With PBEsol, we obtain for Ir<sub>5</sub>Ni<sub>3</sub>Ge<sub>4</sub> (No. 25) a lattice constant a of 3.978 Å, a lattice constant b of 5.325 Å, a lattice constant c of 7.608 Å, a density of 14.71 g/cm³, a mean distance to the nearest neighbour of 2.451 Å and a shortest distance from Ni to its first shell of neighbours of 2.322 Å.